Computed values

Crystal; Space group; Case; Method; Remark; Result; measured
HfZrS4; P-3m1, No. 164; -4.5% uniaxial strain along [1-100]; MACE-MPA-0+D3(BJ) (machine-learned potential); -; atomic volume 21 Å³ per atom; -
CdMgO2; P4/nmm; -; r2SCAN+rVV10; -; formation energy per atom -1.7 eV atom⁻¹; -
TiSiN2O; Cc, No. 9; -; r²SCAN; -; computed energy band gap 2.8 eV; -
Rb5AuSb2; R-3m, No. 166; -; GGA-PBE; doubtful; hole conductivity effective mass (directional harmonic mean) 1.147 m₀; -
CrAlBr6; -; two-dimensional structure, on the lattice of CrFeBr6; GGA-PBE; -; E_vac − E_CBM 4.9 eV; -
AlZrTaC3; C2, No. 5; -; SevenNet-0 (machine-learned potential); -; atomic volume 12 Å³ per atom; -
fluorite-type CoSi2; -; +1.6% biaxial strain in the (001) plane, other dimensions held; GGA-PBE; -; "density of states within about 0.2 eV of the Fermi energy 0.353 states/eV per atom; avg. Fermi velocity v_F 7.287 10⁵ m/s"; -
Al4TeSeS2; P3m1, No. 156; -; DFT-LDA; -; incompressibility 33 GPa; -
MnWF6; R-3, No. 148; -; GGA-PBE; -; atomic volume 16 Å³ per atom; -
bcc Ru; -; -; DFT-LDA; -; "density of states within about 0.2 eV of the Fermi energy 1.855 states/eV per atom; avg. Fermi velocity v_F 3.848 10⁵ m/s"; -
PtZn2; Fm-3m, No. 225; -; PET-MAD-S 1.6 (machine-learned potential); -; "G_H 11.08 GPa; Hill Young's modulus E_H 32.19 GPa; stiffness matrix element C11 127.2 GPa; stiffness matrix element C12 105.0 GPa; stiffness matrix element C44 11.04 GPa; Poisson's ratio from the Hill-averaged bulk and shear moduli 0.452"; -
Ti4BNS2; P-3m1, No. 164; -; GGA-PBE; doubtful; density of states within about 0.2 eV of the Fermi energy 0.198 states/eV per atom; -
rammelsbergite (NiAs2); Pnnm; -1.6% biaxial strain in the (001) plane; WC; -; "density of states within about 0.2 eV of the Fermi energy 0.380 states/eV per atom; energy difference ΔE with respect to the unstrained lattice 5.017 meV per atom; half-trace of the in-plane stress tensor (compression negative) -3.253 GPa"; -
NiCo2Ge; Fm-3m; -; GGA-PBE; -; net spin moment 0.6 μ_B/atom; -
In3GaP3Sb; Pmm2; +3.38% shear strain between [001] and [100]; WC; -; "energy difference ΔE with respect to the unstrained lattice 3.606 meV per atom; stress in shear 1.292 GPa"; -
wurtzite AlP; P63mc, No. 186; -; GGA-PBEsol; -; "cell length a 3.865 Å; length of lattice vector c 6.345 Å; density ρ 2.345 g cm⁻³; average distance from each atom to its closest neighbor 2.369 Å; minimum distance from Al to any other atom 2.369 Å"; AlP (zincblende, F-43m): density 2.42 g/cm³ (298 K)